First-principles data

[r2SCAN+rVV10] lanthanum nickel copper arsenide (La₂Ni₃CuAs₄) [P-4m2], Au(Cu), 1/4 substitution (remark: doubtful: it includes the strain energy of another functional's geometry): substitution energy = 0.47 eV
[rev-vdW-DF2] intermetallic Hf₄RhZn [P4/mmm], Ti(Hf) (13-fold site), 1/16 substitution (remark: doubtful: it includes the strain energy of another functional's geometry): substitution energy = 0.20 eV
[DFT (PBEsol)] kesterite Cu2ZnGeS4 [I-4], In substituting for Zn, 1 in 4: substitution energy = 1.40 eV
[DFT (PBEsol)] A15 V₃Au, In(Au), 1/8 substitution: substitution energy = 0.67 eV
[DFT (PBEsol)] intermetallic Pt₂PdNi₆ [P4₂/mnm], Mn(Pd), 1/4 substitution: substitution energy = -0.46 eV
[HSE06 hybrid DFT] intermetallic Zr₂Pd₉Ga [P4/mmm], Ti(Zr), 1/4 substitution: substitution energy = 0.99 eV
[DFT (PBEsol)] Zr2TiGeO8 [Cmmm], N substituting for O (next to 1 Ge and 2 Zr), 1 in 32: substitution energy = 5.01 eV
[PET-OMat-S+D3(BJ) (machine-learned potential)] N₂H₃I₃ [P2₁/m], Ge(N) (4-fold site), 1/8 substitution: substitution energy = -2.01 eV
[r2SCAN+rVV10] GaS (gallium(II) sulfide) [R-3m], Ge(Ga), 1/14 substitution (remark: doubtful: it includes the strain energy of another functional's geometry): substitution energy = 2.28 eV
[HSE06 hybrid DFT] Zr₂Si (dizirconium silicide) [I4/mcm], Sn(Si), 1/8 substitution: substitution energy = 1.25 eV
[mBEEF] Bi₂Ti₄O₁₁ (bismuth tetratitanate) [P-1], P(O) (site 5 of 6), 1/22 substitution (remark: doubtful: it includes the strain energy of another functional's geometry): substitution energy = 7.05 eV
[PET-OMat-S (machine-learned potential)] intermetallic ZrAu₂Ga [Fm-3m], Cu(Au), 1/16 substitution: substitution energy = 0.54 eV
[r2SCAN meta-GGA] TiRuSi [Pnma], Al substituting for Si, 1 in 8: substitution energy = 1.17 eV
[rMS-RPBEl] La2Pt3InGa4 [C222], Cd substituting for Ga (site 1 of 3), 1 in 12 (remark: doubtful: it includes the strain energy of another functional's geometry): substitution energy = 1.29 eV
[DFT (PBEsol)] Nb₅CrCN₅ [Pm], Sb(Nb) (site 5 of 5), 1/10 substitution (remark: not the ground state): substitution energy = 5.71 eV
[r2SCAN meta-GGA] Pb5SnS3Se3 [Pmm2], P substituting for S (site 1 of 3), 1 in 12 (remark: doubtful): substitution energy = 1.54 eV